Computed values

baddeleyite-type lutetium oxyfluoride
functional: r2SCAN+SOC
mean atomic volume: 13.3 Å³/atom

SrZn₂Pd₃ [P6/mmm]
functional: PBEsol
mean atomic volume: 17.8 Å³/atom